We ran HSE on an As atom (bonded to 1 H at 1.51 Å, 1 Al at 2.45 Å, 1 Ga at 2.53 Å and 1 In at 2.66 Å; bonded to the added H; 1.4 Å into the In0.5Ga0.5As from the interface) at a regular As-As bond with added 2 H (charge +2; 1.1 Å into the In0.5Ga0.5As from the interface) in a stack of Al2O3 on As-terminated In0.5Ga0.5As(001) (remark: one small model of the interface; the alloy is an ordered stand-in; atoms move off their sites) and found that its intrinsic-atomic-orbital (IAO) charge of As (ground state) is -0.12 e. We ran HSE on an As atom (bonded to 1 H at 1.53 Å, 1 Al at 2.47 Å and 2 Ga at 2.47 Å; bonded to the added H; 4.7 Å into the Al0.25Ga0.75As from the interface) at interstitial H (charge +1; 5.6 Å into the Al0.25Ga0.75As from the interface) in a stack of pseudomorphic Al0.25Ga0.75As on GaAs(001) (remark: one small model of the interface; the alloy is an ordered stand-in) and found that its intrinsic-atomic-orbital (IAO) charge of As (ground state) is 0.05 e.